Computed values

crystal  space group  method  remark  net moment [μB per atom]
Li2GaB2  R-3m  r²SCAN+rVV10  -  0.00
Au₃Ge₂Si₃P₆  I4̄3m, No. 217  r²SCAN  -  0.00
NaAlZr6N8  P3m1  GGA-PBEsol  -  0.00
Ge₂As₂S₇  Pna2₁, No. 33  r²SCAN  -  0.00
YMnCo4  F-43m  r²SCAN  -  1.68
NaFeS2  I-42d  r²SCAN  -  0.00
LiMg6Ga3  P63mc  r²SCAN  -  0.00
K₂Zn₃Sn₂Sb₆  I4̄, No. 82  r²SCAN  -  0.00
Nb₅SiSb₂  Pnma, No. 62  r²SCAN+rVV10  -  0.00
Mg₂Cr₂VO₂(PO₄)₃  P1, No. 1  r²SCAN+U  the magnetic order is undecided  0.00
Ti₆Ni₁₇Si₇  Fm3̄m, No. 225  r²SCAN  -  0.00
ScCuSi₂As₄  I4̄, No. 82  r²SCAN  -  0.00
YMo2SbO9  C2/c  r²SCAN  -  0.00
Hg₃TeI₄  Cc, No. 9  r²SCAN+rVV10  -  0.00
Sn₂S  Imma, No. 74  r²SCAN  -  0.00
Ti₃W  Fm3̄m, No. 225  r²SCAN  -  0.54
ordered In₀.₂Ga₀.₈N  P2₁, No. 4  HSE  -  0.00
Na6SrBi2Mg2HgO12  P2  r²SCAN  -  0.00
CaGeSBr  P-3m1  r²SCAN+rVV10  -  0.00
ZrNbCN  P6₃mc, No. 186  r²SCAN  -  0.00
KGaAl2SnP4  R3m  r²SCAN+rVV10  -  0.00
Li₂AgCu₃O₆  C2/m, No. 12  r²SCAN+U  -  0.00
NaC₆  Pmmm, No. 47  r²SCAN  -  0.00
Pt₂VO₆  P4₂/mnm, No. 136  r²SCAN+U  -  0.00